Compound  System  Functional  Remark  Segregation energy ΔE_seg from a bulk Mo substitutional site (negative if bound) [eV]
nickel at the Σ7 (321)[-111] symmetric tilt grain boundary in body-centered cubic molybdenum  lowest-energy interstitial site, one solute atom per 0.93 nm²  DFT-r2SCAN  this method missed its lab check  -0.74